Q: What does rev-vdW-DF2 give for solid In2(C7H16NO2)2(Me)4 (C7H16NO2 has SMILES COCCNCC(C)(C)[O-]) (molecular crystal, P1̄ symmetry, primitive-cell Z = 2, hypothetical structure with the Al analogue as template)?
A: The smallest intermolecular In–C separation is 4.03 Å.